Compound & Symmetry & System & Method & Remark & Result \\
\hline
isolated neutral Co–Pd diatomic system & - & lowest electronic state found, relative to the separate atoms & scalar-relativistic PBE0 & not checked against measurements & interaction energy (1.3 Å apart) 28.43 eV; interaction energy (1.4 Å apart) 17.34 eV; interaction energy (1.5 Å apart) 10.08 eV; interaction energy (1.6 Å apart) 5.464 eV; interaction energy (1.8 Å apart) 0.716 eV; interaction energy (2 Å apart) -1.185 eV \\
the aqueous cleavage of the Si-N bond of Si(NH2)3-N(SiH3)2 (a cluster model of silicon nitride) by water (helped by H3PO4) & - & 3 further explicit waters, etchant at 1 mol/L, associative path & ωB97M-V/SMD//B3LYP-D4 & this method missed its lab check; in ωB97M-V/SMD it lies below a neighboring minimum, so is no barrier from that side & Gibbs energy of the third transition state relative to the separated reactants (H transfer, 25 °C) -45.8 kJ/mol \\
clean α-Al$_2$O$_3$(0001) surface & - & band of the antisymmetric C-H stretch of CH3 bonded to Si (the higher in wavenumber of 2 such; 3 modes per cell) at the reacting site after the step SiMe3(NMe2) → SiMe3* + NMe2*, 1.4 nm² cell & r²SCAN+rVV10 & such values missed their lab check in r2SCAN+rVV10; the product may have lower forms & harmonic wavenumber of the band's lowest mode 3144 cm-1; harmonic wavenumber of the band's highest mode 3157 cm-1 \\
one Fe atom on suspended single-layer 1H-MoS$_2$ with a vacancy cluster of one Mo plus its six nearest-neighbour S atoms & - & where it lands, in a periodic sheet of 74 atoms & r²SCAN+rVV10 & - & highest filled level relative to the vacuum (on the atom's side) -5.84 eV; lowest empty level relative to the vacuum (on the atom's side) -5.68 eV \\
ZnS & P63mc & slip by 1/3[-12-10] on (10-10), between atomic planes 1.10 Å apart, between its closer planes & PBEsol on r²SCAN geometries & not checked against measurements & unstable stacking fault energy (also relaxed sideways) 1114 mJ/m² \\
reactant complex of the gas-phase reaction Hf(CH3)2Cp2 + SiF(OH)(OSiH3)2 → Hf(OSiF(OSiH3)2)(CH3)Cp2 + CH4 & - & singlet; second reactant: a molecular model of a silanol beside a fluoride; surface modeled: silica & ωB97X-D3(BJ) & - & entropy at 298 K and 1 bar relative to the separated reactants -189.7 J/(mol K); total Hirshfeld charge on the first reactant's atoms 0.04 e \\
zinc blende boron nitride & - & Cl at the N position & DFT-r2SCAN & - & distance from the Cl atom to its nearest neighbour, B (charge -1) 1.78 Å; displacement of the Cl atom from the lattice site (charge -1) 0.02 Å; distance from the Cl atom to its nearest neighbour, B (charge -2) 1.76 Å; displacement of the Cl atom from the lattice site (charge -2) 0.01 Å \\
single N-for-O substitution in an amorphous InGaZnO$_4$ model obtained by cooling at 270 K ps⁻¹ & - & at an O site originally bonded to Ga at 1.88 Å, In at 2.08 Å, Zn at 2.28 Å, In at 2.36 Å & HSE06 (relaxed in HSE06) & a learned potential made the glass; not checked against measurements, and a related check on crystals missed; one site in one model; includes a lasting rearrangement of the glass & effective correlation energy U 0.06 eV \\